Simulation summary

At the PET-OMat-S (machine-learned potential) level, Zr2VCo2Cu [P21/m, monoclinic] shows a polycrystalline transverse sound velocity of 2.829 km/s and a Debye temperature derived from elastic moduli of 384.4 K.

At the r2SCANh level, MnSeSN3Cl2 [P-1, triclinic] shows a calculated energy band gap of 1.0 eV.

According to SOGGA, HfZr3Ti3Sn [P3m1, trigonal] has a V/N of 20 A^3/atom.

According to r2SCAN+D3(BJ), Sb8S9 [R-3m, rhombohedral] (-2.4% [1-100] uniaxial strain) has a V/N of 25 A^3/atom.